Ta14NbRh in Cmmm by r2SCAN → G 64 GPa, Young's modulus of elasticity 175 GPa
Na9Ni7Al12O36 in Amm2 by r2SCAN → G 53 GPa, Young's modulus of elasticity 134 GPa
Bi6Po2Te4Se3 in C2/m by r2SCAN+D4 → G 17 GPa, Young's modulus of elasticity 43 GPa
Ge in I41/a by r2SCAN → G 53 GPa, Young's modulus of elasticity 125 GPa; vs expt.: Ge (Fd-3m): shear modulus = 54.5 GPa (isotropic aggregate from single-crystal data), Young's modulus = 133 GPa (single crystal, 298 K, whisker, along its axis)
Hf2Fe2Be15 in R-3m by r2SCAN → G 129 GPa, Young's modulus of elasticity 294 GPa
Ba2MoTcO6 in Fm-3m by r2SCAN → G 92 GPa, Young's modulus of elasticity 237 GPa
NiTeO4 in Pnc2 by r2SCAN+U → G 96 GPa, Young's modulus of elasticity 241 GPa
NaCo2Se2 in I4/mmm by PBEsol → G 15 GPa, Young's modulus of elasticity 41 GPa